Computed values

monoclinic Cs2Rb3InCl6 (C2/m) was studied in r2SCAN+rVV10, where its occupation n_5p per Cs atom equals 6.0, its barycentre of the filled part of the Cs 5p band referenced to the valence band edge Ev equals -7.07 eV, its occupation n_4p per Rb atom equals 6.0, its barycentre of the filled part of the Rb 4p band referenced to the valence band edge Ev equals -9.51 eV, its occupation n_5s per In atom equals 1.9 and its barycentre of the filled part of the In 5s band referenced to the valence band edge Ev equals -1.92 eV. monoclinic Tc2O2F3 (C2/c) was studied in r²SCAN, where its conduction-band density-of-states effective mass equals 3.8 m0, its effective density of states in the conduction band at 300 K equals 1.9e+20 cm⁻³, its E(next same-spin CB) − E(lowest CB) equals 0.00 eV, its mh equals 2.8 m0, its valence-band density-of-states effective mass equals 7.9 m0 and its effective density of states in the valence band at 300 K equals 5.6e+20 cm⁻³. Within r2SCAN+rVV10, orthorhombic ordered LaSb0.25As0.75 (Pmmm) is found to have an average Bader volume per La atom of 23.4 Å^3, an average Bader volume per Sb atom of 41.9 Å^3 and an average Bader volume per As atom of 36.9 Å^3. monoclinic La6AsS5 (C2/m) was studied in r2SCAN+rVV10, where its calculated band-gap energy equals 0.0 eV.